DFT results

HfZrTiNi2Pd2As4 (space group Pm) was studied in DFT (r2SCAN), where its formation energy equals -0.8 eV/atom.
Within r²SCAN+rVV10, NbVSe5 (space group P21/m) is found to have a states at the Fermi level per eV per atom of its element (Nb 4d) of 0.49, a states at the Fermi level per eV per atom of its element (V 3d) of 1.14 and a states at the Fermi level per eV per atom of its element (Se 4p) of 0.11.